Computed values

Q: What does r2SCAN with spin-orbit coupling give for In2GeS in I-42d?
A: The overall single-axis fraction of the VBM spin texture (r2SCAN) is 50 %, the r2SCAN spin splitting at the conduction band minimum is 0.000 meV, the linear spin-splitting coefficient at the conduction band minimum (r2SCAN) is 0.32 eV Å, the Rashba character of the spin texture around the conduction band minimum in r²SCAN is 0.00 %, the fraction of the CBM spin texture along a single axis (r2SCAN) is 50 % and the overall single-axis fraction of the CBM spin texture (r2SCAN) is 50 %.

Q: What does r2SCAN with spin-orbit coupling give for chalcopyrite ZnSiAs2?
A: The overall single-axis fraction of the VBM spin texture (r2SCAN) is 50 %, the r2SCAN spin splitting at the conduction band minimum is 0.000 meV, the linear spin-splitting coefficient at the conduction band minimum (r2SCAN) is 0.04 eV Å, the Rashba character of the spin texture around the conduction band minimum in r²SCAN is 0.00 % and the valley splitting at the valence band maximum (r2SCAN) is 0.000 meV.